Computed values

HSE06 ΔSCF predicts that an Al atom (bonded to 5 O at 1.79 to 2.04 Å; 1.7 Å from the defect's centre; 2.0 Å into the amorphous Al2O3 from the interface) at an O vacancy (charge +2; 0.3 Å into the amorphous Al2O3 from the interface) in a stack of a-ZrO2-coated a-Al2O3 (remark: atoms' shifts narrowly missed their lab check; one small model of the interface; includes a wider rearrangement of the stack; atoms move off their sites; the defect has rebonded away from its first site; the frozen core made Al's shifts 12% off in test molecules; not converged with the cell's size) has a core-level Al 2p binding-energy shift (relative to the mean line inside the amorphous Al2O3 without the defect) of 0.50 eV.
HSE06 ΔSCF predicts that an Al atom (bonded to 5 O at 1.79 to 2.19 Å; 1.7 Å from the defect's centre; 2.0 Å into the amorphous Al2O3 from the interface) at an O vacancy (charge +2; 0.3 Å into the amorphous Al2O3 from the interface) in a stack of amorphous HfO2 on amorphous Al2O3 (remark: atoms' shifts narrowly missed their lab check; one small model of the interface; includes a wider rearrangement of the stack; atoms move off their sites; the defect has rebonded away from its first site; the frozen core made Al's shifts 12% off in test molecules) has a core-level Al 2p binding-energy shift (relative to the mean line inside the amorphous Al2O3 without the defect) of 0.64 eV.
r²SCAN ΔSCF predicts that Al on Ga's site next to a vacancy of In in InGaZnO4 (P2/m) (Ga and Zn ordered in rows, charge -3, on the In site with 6 O at 2.15 to 2.21 Å, atom: Al with 5 O at 1.78 to 2.13 Å, part of the defect) (remark: such values missed their lab check, which had only other elements) has a core-level Al 2p binding-energy shift (relative to Al on Ga's site at charge 0) of -0.96 eV, an initial-state part of the Al 2p shift (relative to Al on Ga's site at charge 0) of -0.96 eV and a final-state (screening) part of the Al 2p shift (relative to Al on Ga's site at charge 0) of 0.00 eV.
HSE06 ΔSCF gives an Al atom (bonded to 4 O at 1.71 to 1.85 Å; 2.1 Å from the defect's centre; 0.5 Å into the amorphous Al2O3 from the interface) at an O vacancy (charge +2; 0.5 Å into the amorphous SiO2 from the interface) in a stack of a-Al2O3-coated a-SiO2 (remark: atoms' shifts narrowly missed their lab check; one small model of the interface; the frozen core made Al's shifts 12% off in test molecules) a core-level Al 2p binding-energy shift (relative to the same atom without the defect) of 2.43 eV.
HSE06 ΔSCF on r²SCAN geometries gives Be replacing Al (Be_Al) in α-Al2O3 (charge -1, atom: Al with 6 O at 1.87 to 1.95 Å, 3.1 Å from the defect) (remark: such values missed their lab check, which had only other elements) a core-level Al 2p binding-energy shift (relative to the perfect crystal) of -0.97 eV.
PBEsol ΔSCF on HSE06+D3(BJ) geometries predicts that an Al atom (bonded to 6 O at 1.84 to 2.04 Å; 6.1 Å into the amorphous Al2O3 from the interface) in a stack of 1L WSe2 covered by amorphous Al2O3 (remark: atoms' shifts narrowly missed their lab check; one small model of the interface; the frozen core made Al's shifts 12% off in test molecules) has a core-level Al 2p binding-energy shift (relative to the mean line inside the amorphous Al2O3) of -0.29 eV, an initial-state part of the Al 2p shift (relative to the mean line inside the amorphous Al2O3) of -0.26 eV and a final-state (screening) part of the Al 2p shift (relative to the mean line inside the amorphous Al2O3) of -0.03 eV.
LAK ΔSCF on r²SCAN geometries predicts that an Al atom (bonded to 3 O at 1.76 to 1.79 Å and 1 W at 2.81 Å; 3.3 Å from the defect's centre; 2.6 Å into the amorphous Al2O3 from the electrode's outer plane) at Cl on O's site (1.8 Å into the amorphous Al2O3 from the electrode's outer plane) in a stack of amorphous Al2O3 layer between (110)-oriented tungsten electrodes with an additional 6.2 oxygen atoms per square nanometre (remark: atoms' shifts narrowly missed their lab check; one small model of the interface; the stack has a lower, rebuilt form; includes a wider rearrangement of the stack; atoms move off their sites; the frozen core made Al's shifts 12% off in test molecules) has a core-level Al 2p binding-energy shift (relative to the same atom without the defect) of -1.56 eV.
HSE06 ΔSCF on r²SCAN geometries predicts that the complex formed by a vacancy on the As sublattice and a vacancy on the Al sublattice (V_As–V_Al) in AlAs (charge -2, atom: Al with 3 As at 2.48 to 2.50 Å, 2.2 Å from the defect) (remark: such values missed their lab check, which had only other elements) has a core-level Al 2p binding-energy shift (relative to the perfect crystal) of -0.28 eV.
HSE06 ΔSCF on r²SCAN geometries gives a vacancy on the Al sublattice (V_Al) in rhombohedral perovskite AlLaO3 (charge -3, atom: Al with 6 O at 1.81 to 1.92 Å, 3.8 Å from the defect) (remark: such values missed their lab check, which had only other elements) a core-level Al 2p binding-energy shift (relative to the perfect crystal) of -0.61 eV.
r²SCAN ΔSCF on HSE06 geometries predicts that an Al atom (bonded to 3 O at 1.78 to 1.82 Å and 1 Al at 2.58 Å; 1.8 Å from the defect's centre; 1.9 Å into the amorphous Al2O3 from the interface at the Ga face (0001) of GaN) at an O vacancy (charge 0; 2.7 Å into the amorphous Al2O3 from the interface at the Ga face (0001) of GaN) in a stack of Al2O3 on GaN(0001) (remark: atoms' shifts narrowly missed their lab check; one small model of the interface; the glass has partly ordered; the frozen core made Al's shifts 12% off in test molecules) has a core-level Al 2p binding-energy shift (relative to the same atom without the defect) of -1.21 eV.
LAK ΔSCF on r²SCAN geometries predicts that an Al atom (bonded to 5 O at 1.73 to 2.16 Å; 3.9 Å into the amorphous Al2O3 from the electrode's outer plane) in a stack of TiN(001)/amorphous Al2O3/TiN(001) with an excess of 5.2 O atoms nm⁻² (remark: atoms' shifts narrowly missed their lab check; one small model of the interface; the stack has a lower, rebuilt form; the shift's zero is unsure by a few tenths of an eV; the frozen core made Al's shifts 12% off in test molecules) has a core-level Al 2p binding-energy shift (relative to the mean line 3 to 5.5 Å from the metal in the amorphous Al2O3) of 0.24 eV.
HSE06 ΔSCF on r²SCAN geometries predicts that S on N's site next to a vacancy of N in wurtzite AlN (P63mc) (charge 0, atom: Al with 2 N at 1.89 to 1.90 Å, 1 S at 2.31 Å and 1 Al at 2.54 Å, 1.7 Å from the defect) (remark: such values missed their lab check, which had only other elements) has a core-level Al 2p binding-energy shift (relative to the perfect crystal) of -0.80 eV.
r²SCAN ΔSCF on HSE06 geometries gives an Al atom (bonded to 5 O at 1.77 to 1.95 Å; 4.9 Å into the amorphous Al2O3 from the interface) in a stack of interface model of orthorhombic Hf0.5Zr0.5O2(100) on a-Al2O3 (remark: atoms' shifts narrowly missed their lab check; one small model of the interface; the alloy is an ordered stand-in; the frozen core made Al's shifts 12% off in test molecules) a core-level Al 2p binding-energy shift (relative to the mean line inside the amorphous Al2O3) of -0.07 eV.
LAK ΔSCF on r²SCAN geometries gives an Al atom (bonded to 3 O at 1.74 to 1.78 Å and 1 Pt at 2.45 Å; 2.1 Å into the amorphous Al2O3 from the electrode's outer plane) in a stack of a-Al2O3 with Pt(111) top and bottom electrodes (remark: atoms' shifts narrowly missed their lab check; one small model of the interface; the shift's zero is unsure by a few tenths of an eV; the frozen core made Al's shifts 12% off in test molecules) a core-level Al 2p binding-energy shift (relative to the mean line 3 to 5.5 Å from the metal in the amorphous Al2O3) of -1.11 eV.
HSE06 ΔSCF gives an Al atom (bonded to 3 O at 1.75 to 1.77 Å and 1 F at 1.83 Å; bonded to the added F; 0.5 Å into the amorphous Al2O3 from the interface) at an O vacancy with added F (charge +1; 0.9 Å into the amorphous Al2O3 from the interface) in a stack of amorphous Al2O3 on (-201) β-Ga2O3 (remark: atoms' shifts narrowly missed their lab check; one small model of the interface; the glass has partly ordered; the frozen core made Al's shifts 12% off in test molecules) a core-level Al 2p binding-energy shift (relative to the mean line inside the amorphous Al2O3 without the defect) of 1.15 eV.
HSE06 ΔSCF predicts that an Al atom (bonded to 4 O at 1.75 to 1.84 Å; 2.3 Å from the defect's centre; 0.7 Å into the amorphous Al2O3 from the interface) at an O vacancy (charge 0; 0.4 Å into the amorphous Al2O3 from the interface) in a stack of amorphous Al2O3 on amorphous InGaZnO4 (remark: atoms' shifts narrowly missed their lab check; one small model of the interface; includes a wider rearrangement of the stack; the frozen core made Al's shifts 12% off in test molecules) has a core-level Al 2p binding-energy shift (relative to the same atom without the defect) of -0.24 eV.